First-principles data

compound  space group  system  method  remark  result
Mg5Ca2Si3  P4mm  cell parameters taken from Sr2Mg5Si3  DFT (r2SCAN)  -  average nearest-neighbour interatomic distance 2.785 angstrom; average distance from the Ca site to its first coordination shell 3.490 angstrom
BaK2SiSe4  I-42m  -  DFT-PBEsol  -  average volume per atom 32.5 Å³/atom
ZrTaCSn  P3m1  -  AM05  -  calculated VBM–CBM gap 0.00 eV
Zr2Sr3O7  I4/mmm  -  DFT (r2SCAN)  -  average volume per atom 15.0 Å³/atom
AuIrBa2  R3m  +2.4% (0001) biaxial strain, out-of-plane dimension fixed  SevenNet-l3i5 (machine-learned potential)  -  strain energy Es 14.57 meV/atom; ⟨σ∥⟩ (tension positive) 2.277 GPa
Pt4Cr  I4/m  -  revTPSS  not the ground state; doubtful: it includes the strain energy of another functional's geometry  heat of formation -0.12 eV atom⁻¹
SnCdAg2S4  Ama2  -  SevenNet-l3i5 (machine-learned potential)  -  polycrystalline shear modulus in the Voigt-Reuss-Hill approximation 13.20 GPa; aggregate Young's modulus Y (VRH) 36.39 GPa; Voigt-Reuss-Hill Poisson ratio ν_VRH 0.378; polycrystalline longitudinal elastic wave velocity vl 3.789 km s⁻¹; transverse acoustic velocity vT in polycrystalline form 1.676 km s⁻¹; Debye temperature ΘD from the average sound velocity 191.6 K
CrInCs2I6  Fm-3m  -  r2SCAN50  not the ground state  largest local spin magnetic moment μ_spin 3.412 Bohr magnetons
TiMoFe2As4  Pm  -  DFT (r2SCAN)  -  magnetic moment 0.69 μB/atom
L12 Ru3Nb  -  uniaxial strain ε = -1.2% along [110]  DFT-PBEsol  -  average volume per atom 14.2 Å³/atom
Co4CaSrAs4  I422  -  PET-OMat-S (machine-learned potential)  doubtful: it relaxed to a cell whose proportions differ from the given one's by over 8%  heat of formation -0.31 eV atom⁻¹
SnAu  R-3m  -  DFT-PBEsol  -  incompressibility 71 GPa